Computed values

With r²SCAN+SOC, we obtain for ZrAuAl2 (001) (Cmcm) (13.4 Å film) (remark: doubtful: it includes the strain energy of another functional's geometry) a surface energy γ of 1.72 J m⁻².

With DFT-LDA, we obtain for the (100) surface of SrCaTi2O6 (I-42m) (10.8 Å film) (remark: doubtful: it includes the strain energy of another functional's geometry) a surface energy γ of 1.20 J m⁻².

With PET-MAD-S 1.6 (machine-learned potential), we obtain for Fr2RbSb (0001) (P6_3/mmc) (18.0 Å film) a surface energy γ of 0.12 J m⁻².

With MACE-MPA-0 (machine-learned potential), we obtain for Y6MnAs2 (10-10) (P-62m) (20.2 Å film) a surface energy γ of 0.75 J m⁻².

With optPBE-vdW, we obtain for La3Pd2NiSn3 (10-10) (P-62m) (13.1 Å film) (remark: doubtful: it includes the strain energy of another functional's geometry) a surface energy γ of 1.13 J m⁻².

Calculations on TiMo2Ga2 (101) (P4/mbm) (9.1 Å film) with DFT-LDA (remark: doubtful: it includes the strain energy of another functional's geometry) yield a surface energy γ of 2.51 J m⁻².

Calculations on Au2In6Sn (10-10) (P-3m1) (4.0 Å film) with SevenNet-0 (machine-learned potential) yield a surface energy γ of 0.42 J m⁻².

Calculations on V8N (100) (P4_2/mnm) (17.2 Å film) with DFT (PBEsol) yield a surface energy γ of 2.97 J m⁻².

Calculations on the (10-11) surface of SrCa8Bi6 (R-3) (14.8 Å film) with HSE06 hybrid DFT (remark: doubtful: it includes the strain energy of another functional's geometry) yield a surface energy γ of 0.60 J m⁻².

With HISS, we obtain for Co5NiGa6 (010) (Cmmm) (18.1 Å film) (remark: doubtful: it includes the strain energy of another functional's geometry) a surface energy γ of 0.69 J m⁻².

With MACE-MPA-0 (machine-learned potential), we obtain for TaW3 (010) (Immm) (4.5 Å film) a surface energy γ of 3.06 J m⁻².

With DFT-LDA, we obtain for the (0001) surface of Au2Sb (P63/mmc) (12.8 Å film) (remark: doubtful: it includes the strain energy of another functional's geometry) a surface energy γ of 1.62 J m⁻².

With HSEsol, we obtain for the (111) surface of Ca6Mg2N (Fm-3m) (5.9 Å film) (remark: doubtful: it includes the strain energy of another functional's geometry) a surface energy γ of 0.59 J m⁻².

Calculations on the (010) surface of LaBiO2Se (P21/m) (6.1 Å film) with r²SCAN+D4 yield a surface energy γ of 0.81 J m⁻².

With DFT-LDA, we obtain for the (110) surface of rock-salt SnAs (Fm-3m) (8.1 Å film) (remark: doubtful: it includes the strain energy of another functional's geometry) a surface energy γ of 0.77 J m⁻².

With DFT (PBEsol), we obtain for ordered Cd0.5Hg0.5Te (110) (I-42d) (13.8 Å film) a surface energy γ of 0.22 J m⁻².

Calculations on In4P2AsSb (11-20) (P3m1) (6.4 Å film) with DFT (PBEsol) yield a surface energy γ of 0.50 J m⁻².

Calculations on SrPd2ZnAl (100) (I-4m2) (8.3 Å film) with PET-OMat-S (machine-learned potential) yield a surface energy γ of 0.83 J m⁻².

Calculations on the (101) surface of NbIr (P4/mmm) (11.4 Å film) with HISS (remark: doubtful: it includes the strain energy of another functional's geometry) yield a surface energy γ of 2.35 J m⁻².

Calculations on Ga2V2O7 (010) (C2/m) (4.3 Å film) with DFT (PBEsol) yield a surface energy γ of 1.04 J m⁻².

Calculations on Zr2Pt2Ga (100) (C2/c) (17.7 Å film) with r2SCAN meta-GGA yield a surface energy γ of 1.96 J m⁻².

Calculations on RhPt3 (100) (I4/mmm) (9.7 Å film) with HSE12s (remark: doubtful: it includes the strain energy of another functional's geometry) yield a surface energy γ of 2.17 J m⁻².

Calculations on orthorhombic LaVO3 (100) (11.0 Å film) with PET-OMat-S (machine-learned potential) (remark: not the ground state) yield a surface energy γ of 1.10 J m⁻².

Calculations on NiCu2Si (100) (I-4m2) (7.2 Å film) with DFT (PBEsol) yield a surface energy γ of 1.84 J m⁻².